crystal & system & method & remark & quadrupole coupling C_Q of ¹⁷O [MHz] & field-gradient asymmetry η \\
\hline
amorphous InGaZnO4 cooled from the melt at 270 K/ps & O atom (neighbours Ga at 1.87 Å (which has 4 O), Ga at 1.94 Å (5 O), Zn at 1.99 Å (6 O), Ga at 2.17 Å (4 O); 2.43 Å from the defect) at interstitial H (charge -1; as H on metal; nearest metals Ga at 1.6 Å, Ga at 2.2 Å, In at 2.2 Å, Ga at 2.8 Å and Zn at 3.0 Å) & LAK on r2SCAN geometries & such values missed their lab check; a learned potential made the glass; usually not the lowest form at this charge & -3.09 & 0.82 \\